Calculated properties

When MgZn3S2Se2 (R-3m) is calculated with MACE-MPA-0 (machine-learned potential), the energy of formation is -0.68 eV/atom.

We ran WC on Zr3Pt3GeSi2 (Imm2) (remark: doubtful: it includes the strain energy of another functional's geometry) and found that its energy of formation is -1.05 eV/atom.

We ran HSE06 on MoRu2Ni (P-6m2) and found that its energy of formation is 0.23 eV/atom.

When Ge2SnTe2S2 (Cm) is calculated with MS1, the energy of formation is -0.11 eV/atom.

We ran PET-OMat-S+D3(BJ) (machine-learned potential) on the cadmium iodide CdI3 (C2) (remark: doubtful: it relaxed to a cell whose proportions differ from the given one's by over 8%) and found that its energy of formation is -0.74 eV/atom.

We ran r2SCAN on the zirconium tantalum aluminum carbide ZrTaAlC (P-6m2) and found that its energy of formation is -0.70 eV/atom.

When the hafnium scandium manganese germanide HfSc2Mn3Ge3 (Amm2) is calculated with TPSS (remark: doubtful: it includes the strain energy of another functional's geometry), the energy of formation is -0.56 eV/atom.

When the zinc silver titanium sulfide ZnAg2TiS4 (I-4) is calculated with PBEsol, the energy of formation is -0.69 eV/atom.

We ran LDA on Zn2Al2S2Se3 (P-3m1) and found that its energy of formation is -0.81 eV/atom.

When Ba4Se3Te (I4/mmm) is calculated with PBEsol+D3, the energy of formation is -1.95 eV/atom.

We ran r2SCAN on MgHg6Se5Te2 (R3m) and found that its energy of formation is -0.36 eV/atom.

We ran r2SCAN on Sc2ZnSnO6 (R3) and found that its energy of formation is -2.76 eV/atom.